First-principles data

PET-OMAD-S (machine-learned potential) gives ScInAl$_4$N$_6$ (scandium indium aluminum nitride) in Cm a formation energy of -1.21 eV per atom.
LDA predicts that $\mathrm{Cu_{Zn}}$ (next to 4 Al and 8 Zn) in intermetallic Zn$_3$Al in P4/mmm (1 in 24) has a density of states within about 0.4 eV of the Fermi level of 0.292 states/eV per atom.
r2SCAN gives $\mathrm{Va_{In}}^{×}$ in Ba$_3$InS$_4$Cl in I4/mcm (36-atom cell) a net spin moment of the cell of 1 μB and a largest spin moment on one atom of 0.428 μB.
r2SCAN gives the (1 0 0) surface of Sc$_5$AsTe$_5$ in C2/m (18.1 Å film) a mean distance to the nearest neighbour of 2.787 Å, a distance between the film's outermost nuclei of 16.77 Å and a shortest distance between two atoms of 2.603 Å.